DFT results

We ran PBEsol on MnP-type PdSi (Pnma) and found that its lowest optical phonon frequency at Γ (imaginary shown as negative) is 94.17 cm⁻¹.
When HfSi<sub>2</sub>CGe<sub>2</sub> (Imm2) is calculated with PET-OMat-S (machine-learned potential), the lowest optical phonon frequency at Γ (imaginary shown as negative) is 50.97 cm⁻¹.
When α-quartz SiO<sub>2</sub> (+2% equibiaxial strain in (0001)) is calculated with BKS (force field), the lowest optical phonon frequency at Γ (imaginary shown as negative) is 158.6 cm⁻¹.
When hcp Sc (P6<sub>3</sub>/mmc) is calculated with SevenNet-0 (machine-learned potential), the lowest optical phonon frequency at Γ (imaginary shown as negative) is 84.19 cm⁻¹.